First-principles data

Within r2SCAN, an O atom (bonded to 2 In, 1 Ga and 1 Zn; 3.77 Å from the defect) at an O vacancy (charge +2; the missing O was bonded to 1 In, 1 Ga and 1 Zn; nearest metals Ga at 1.7 Å, Zn at 2.4 Å, In at 2.9 Å, Zn at 3.1 Å and In at 3.6 Å) in amorphous phase of InGaZnO4 (270 K/ps quench) (remark: not checked against measurements; a learned potential made the glass; the structure isn't a minimum in HSE06; without the cell's charged background, about 0.2 eV higher per unit of positive charge; with the core hole its sign may differ) is found to have an initial-state O 1s core-level binding energy shift relative to the O average in the defect-free film of 0.09 eV and an initial-state O 1s core-level binding energy shift relative to the same atom in the defect-free structure of 0.01 eV.